Y$_5$RhAu$_4$ [P4/mmm], neutral V$_{\mathrm{Y}}$ (site 2 of 3), 40-atom supercell, elemental reference states | r2SCAN (remark: doubtful) | E$_f$: 2.39 eV
Zn2SnAs3 [Cc], neutral Sn vacancy, 36-atom cell, from the pure elements | PBEsol | E$_f$: 1.35 eV
YSc$_3$C$_2$S$_2$ [P3m1], neutral C$_{\mathrm{S}}$ (next to 6 Sc), 32-atom supercell, elemental reference states | HSE06 (remark: doubtful: it includes the strain energy of another functional's geometry) | E$_f$: 7.06 eV
monoclinic Al₃GaInP₅ [Cm], V(P)[0] (site 3 of 5), 30-atom host supercell, chemical potentials taken from the elemental phases | r2SCAN | E$_f$: 4.77 eV
Pt$_5$S$_4$Se$_6$ [P$\bar{3}$m1], neutral S$_{\mathrm{i}}$, 45-atom supercell, elemental reference states | HSE06+D3(BJ) (remark: doubtful: it includes the strain energy of another functional's geometry) | E$_f$: 0.86 eV
Ga3BN2P2 [P3m1], neutral B vacancy, 32-atom cell, from the pure elements | PBEsol | E$_f$: 2.81 eV
PdNi$_2$S$_4$ [I4$_1$/amd], neutral V$_{\mathrm{Ni}}$, 28-atom supercell, elemental reference states | r2SCAN | E$_f$: 2.94 eV
HfSn$_3$S$_7$Se [R3m], neutral Sn$_{\mathrm{i}}$, 24-atom supercell, elemental reference states | r²SCAN+D3(BJ)+SOC (remark: doubtful: it includes the strain energy of another functional's geometry) | E$_f$: -0.09 eV
Zr$_2$Ru$_3$In [P4/mmm], neutral V$_{\mathrm{Zr}}$, 24-atom supercell, elemental reference states | PET-OMAD-S (machine-learned potential) | E$_f$: 5.21 eV
Sc3PTe [P-1], neutral O interstitial, 30-atom cell, from the pure elements | PBEsol | E$_f$: -5.35 eV
Ru$_4$Rh$_5$ [I4/mmm], neutral V$_{\mathrm{Rh}}$ (next to 6 Rh and 6 Ru), supercell size: 27 atoms, chemical potential limit: Rh-rich | r2SCAN | E$_f$: 2.54 eV
LiCu$_3$MnS$_4$ [P$\bar{4}$3m], neutral Li$_{\mathrm{Mn}}$, 36-atom supercell, elemental reference states | SevenNet-0 (machine-learned potential) | E$_f$: -0.13 eV
Mg3Ag12Al [P4/mmm], neutral Al-on-Mg antisite (site 2 of 2), 32-atom cell, from the pure elements | PBEsol | E$_f$: 0.35 eV
WMo$_2$Al [P4$_2$/mmc], neutral V$_{\mathrm{Mo}}$, 32-atom supercell, elemental reference states | r2SCAN | E$_f$: 3.78 eV
Rb$_2$SiH$_5$F [I4mm], neutral V$_{\mathrm{F}}$, 36-atom supercell, elemental reference states | r2SCAN | E$_f$: 6.08 eV
CuGaSi2O6 [R3], neutral Ga-on-Si antisite (site 2 of 2), 40-atom cell, from the pure elements | PBEsol | E$_f$: 2.17 eV
Sr2CaAu2 [P4/mbm], neutral Sr-on-Ca antisite, 40-atom cell, from the pure elements | r2SCAN | E$_f$: 0.14 eV
MgZr$_3$N [Pmmm], neutral V$_{\mathrm{N}}$, 30-atom supercell, elemental reference states | HSE06 (remark: doubtful: it includes the strain energy of another functional's geometry) | E$_f$: 4.35 eV
HfWTi2O8 [C222], neutral O vacancy (next to 1 Hf and 2 Ti), 36-atom cell, from the pure elements | PBEsol (remark: doubtful) | E$_f$: 5.90 eV
K2TlCl3 [Immm], neutral K-on-Tl antisite, 30-atom cell, from the pure elements | MACE-MPA-0 (machine-learned potential) | E$_f$: -1.84 eV
Nb4AgSnC2 [P-6m2], neutral Ag vacancy, 32-atom cell, from the pure elements | HSE06 (remark: doubtful: it includes the strain energy of another functional's geometry) | E$_f$: 1.78 eV
Sc$_2$HfPt$_9$ [P4/mmm], neutral V$_{\mathrm{Sc}}$, 24-atom supercell, elemental reference states | SCAN (remark: doubtful: it includes the strain energy of another functional's geometry) | E$_f$: 6.10 eV
HfPtSe$_2$Te$_2$, neutral V$_{\mathrm{Hf}}$ in a sheet, 36-atom supercell, elemental reference states | r2SCAN | E$_f$: 5.51 eV
Pb$_4$SSe$_3$ [Pmm2], neutral Se$_{\mathrm{i}}$, 32-atom supercell, elemental reference states | optB88-vdW (remark: doubtful: it includes the strain energy of another functional's geometry) | E$_f$: 2.51 eV